bare W(110) slab, (benzene)(1,3-cyclohexadiene)ruthenium adsorbed, lateral cell area: 1.13 nm² / transition-state theory on r2SCAN+rVV10 (remark: crowded by its periodic images; the adsorbed molecule has a nearly broken bond) / Arrhenius E_a for molecular desorption at 250 °C: 5.53 eV / base-10 logarithm of the Arrhenius A factor for non-dissociative desorption in s⁻¹ at 250 °C: 20.0 / log10 of the rate coefficient for molecular desorption in s⁻¹ at 150 °C: -45.9 / log10 of the rate coefficient for molecular desorption in s⁻¹ at 250 °C: -33.3 / log10 of the rate coefficient for molecular desorption in s⁻¹ at 350 °C: -24.8 / log10 of the rate coefficient for molecular desorption in s⁻¹ at 450 °C: -18.7
non-crystalline Al2O3 with 7.2 surface OH groups per square nanometer, reaction O-H* + WF6 → O-WF5* + HF at a full inhibitor layer of acetic acid (bound by AcOH + OH* → C2H3O2* + H2O; 5.4 per nm²), lateral cell area: 1.11 nm² / r2SCAN+rVV10 (remark: not checked against measurements; an unconfirmed saddle; one patch of a glass that a learned potential made; the reference layer relaxed to a lower form; the slab has a lower form) / energy of the transition state with respect to the separated reactants: 1.91 eV / activation barrier from the adsorbed state: 2.47 eV / transition-state energy difference between the inhibited and uninhibited surfaces (inhibited − uninhibited, each at its best site): 2.63 eV
CaF2 (Fm-3m), Mg on Ca's site / r2SCAN with HSE06 band edges (remark: the carriers may be the host's own; a charge may not be stable; the host's gap may be too narrow; the carriers probably lie mostly on the host's atoms) / (-2/0) charge transition level above the VBM: 9.23 eV / (-2/0) charge transition level below the CBM: 0.21 eV
amorphous 4:1:1 indium-gallium-zinc oxide, O atom (bonded to 3 In and 1 Ga; to 2 In and 1 Ga without the defect; 3.67 Å from the defect) at interstitial H (charge -1; as H on metal; nearest metals Zn at 1.7 Å, Ga at 1.7 Å, Zn at 2.3 Å, Zn at 2.7 Å and Ga at 3.1 Å) / r²SCAN (remark: not checked against measurements; a learned potential made the glass; usually not the lowest form at this charge; without the cell's charged background, about 0.2 eV higher per unit of positive charge; with the core hole its sign may differ) / O 1s BE shift (initial state only) vs. mean O BE of the defect-free film: -0.11 eV / ΔE_B(O 1s, initial state) with respect to the same site in the defect-free cell: -0.26 eV
underdense amorphous InGaZnO4 of density 5.24 g/cm³, Zn atom (with a share of the trapped electrons; neighbours O at 1.95 and 2.27 Å; H at 1.75 Å; nearest metal Ga at 2.32 Å; 1.75 Å from the defect) at an O vacancy holding one H (charge -1; as H on metal; the missing O was bonded to 1 In and 2 Zn; nearest metals Zn at 1.9 Å, In at 2.4 Å, Zn at 2.8 Å, Ga at 3.2 Å and Ga at 3.4 Å) / r²SCAN (remark: such values missed their lab check; a learned potential made the glass; metals trap two of the electrons, and in HSE06 such forms are almost never as stable as charge +1; the sign means little, as η is near 1) / ⁶⁷Zn NMR quadrupolar coupling parameter C_Q: 33.5 MHz / η (EFG): 0.94
Cu2O(100) with bridging OH at an areal density of 5.6/nm², standing in for copper's native oxide, reaction O-H* + Hf(NMe2)4 → O-Hf(NMe2)3* + HNMe2 (Hf(NMe2)4 = tetrakis(dimethylamido)hafnium) at a full inhibitor layer of bis(dimethylamino)dimethylsilane (bound by SiMe2(NMe2)2 + H* → SiC4H12N* + C2H7N; 1.4 per nm²), surface cell area 1.43 nm², p = 10 Pa / transition-state theory on optB88-vdW//r2SCAN+rVV10 (remark: not checked against measurements; an unconfirmed saddle; with estimated vibrations) / log10 of the site-normalised net rate (s⁻¹) at 150 °C, parallel reactions not considered: -0.4 / log10 of the site-normalised net rate (s⁻¹) at 250 °C, parallel reactions not considered: -1.4 / log10 of the site-normalised net rate (s⁻¹) at 350 °C, parallel reactions not considered: -2.0
reaction NiCp2* + O* → Ni(cyclo[CCHCHCHCH])(Cp)* + OH* on Ni(111) / optB88-vdW//rev-vdW-DF2 (remark: this method puts whole depositions too far uphill) / energy change of the surface reaction, each species adsorbed on its own: -1.64 eV
amorphous SiCN:H with a hydrogen content of 39 at.% (simulation cell Si36N22C28H54), reaction Si-CH3 + CH3OH → Si-OCH3 + CH4 of one molecule with one Si-CH3 bond, one representative bond, d(Si–C) = 1.87 Å, attacked Si bound to 1 H + 3 C, leaving C to 3 H + 1 Si, angles to the bond at C = 105°, 113°, 114° / transition-state theory on r2SCAN+rVV10 (remark: not checked against measurements; the glass is a bond-switching model; no tunnelling or back reaction) / log10 of the pre-exponential factor in s⁻¹ at 900 °C, including the zero-point contribution: 12.9
methyl-terminated OSG (SiCOH) with Me/Si ≈ 0.33 (Si30C10O55H30 cell), reaction Si-CH3 + HCl → Si-Cl + CH4 of one molecule with one Si-CH3 bond, attack on Si bonded to 3 O and 1 C, cleaving one 1.84 Å bond to C that carries 3 H and 1 Si, at 111°, 111° and 111° to that bond, site chosen for low product energy / r2SCAN+rVV10 (remark: barely checked against measurements; the glass is a bond-switching model; probably about 0.2 eV too low, to judge by coupled cluster on molecules) / E_TS (vs. free gas + empty glass): 1.79 eV / barrier height from the molecule's lowest-energy configuration adjacent to the bond: 2.19 eV
clean wurtzite ZnO(10-10), surface Zn atom (bonded to 3 O, and to Cl of the adsorbate; 0.1 Å above the adsorbate-free surface's top heavy atom; one of 4 alike) beside the adsorbed product of the step HfCl3* → HfCl2* + Cl* (earlier: HfCl4 dissociates at its bond to Cl), surface coverage 0.75 nm⁻² / r2SCAN ΔSCF on r2SCAN+rVV10 geometries (remark: its lab check passed, but had no case like this; the product may have lower forms) / Zn 2p3/2 core-level shift with respect to the substrate line: 0.66 eV / initial-state term of ΔE_B(Zn 2p3/2) relative to the substrate line: 0.55 eV / core-hole screening contribution to the Zn 2p3/2 BE shift relative to the substrate signal: 0.11 eV
(111) slab in vacuum with 8 cation layers cleaved from bulk cubic ZrO2 (space group P-43m), bare slab, symmetry preserved / r2SCAN+rVV10 (remark: not checked against measurements; keeps its phase only while its symmetry is held) / interplanar spacing of cation planes 1 and 2, indexed from the surface with the higher vacuum energy level: 2.899 Å / interplanar spacing of cation planes 2 and 3, indexed from the surface with the higher vacuum energy level: 2.949 Å / interplanar spacing of cation planes 3 and 4, indexed from the surface with the higher vacuum energy level: 2.945 Å / interplanar spacing of cation planes 4 and 5, indexed from the surface with the higher vacuum energy level: 2.947 Å / interplanar spacing of cation planes 5 and 6, indexed from the surface with the higher vacuum energy level: 2.945 Å / interplanar spacing of cation planes 6 and 7, indexed from the surface with the higher vacuum energy level: 2.950 Å
clean (100) surface of TiN, reaction IMe → C5H8N2* (in which its C bonds to the surface's N; IMe = 1,3-dimethylimidazol-2-ylidene), lateral cell area: 1.16 nm² / r2SCAN+rVV10 / q_B(reacting C, TS) from Bader charge analysis: 0.40 e